Calculated properties

crystal  system  method  remark  C_Q(¹¹⁵In) [MHz]
InGaZnO4 (amorphous)  In atom (bonded to 5 O; 2.63 Å from the defect) at an O vacancy holding two H (charge +2; as one H on metal and a hydroxyl; the missing O was bonded to 3 In and 1 Zn; nearest metals In at 1.8 Å, Zn at 2.0 Å, In at 2.4 Å, In at 2.6 Å and Ga at 3.5 Å)  HSE06 on r²SCAN geometries  such values missed their lab check, which had only other elements; a learned potential made the glass; includes a lasting rearrangement of the glass  260